First-principles data

Crystal  Symmetry  System  Theory  Result  expt.
MnS  R-3m  neutral S vacancy, 28-atom cell  GGA-PBEsol  average outward relaxation of the first-neighbor shell around the defect -0.277 Å; largest displacement of a host atom 0.743 Å  -
C1 N1 Ti2  R-3m, No. 166  -  DFT-LDA  density of states N(E) averaged over approximately EF ± 0.4 eV 0.326 states/eV per atom  -
2H-SiC  P63mc, No. 186  -  HSE  calculated band gap Eg 3.18 eV  band gap = 3.2 eV (2H)
brookite TiO2  Pbca  -  HSE  calculated direct band gap 3.807 eV  band gap = 3.0 eV (brookite)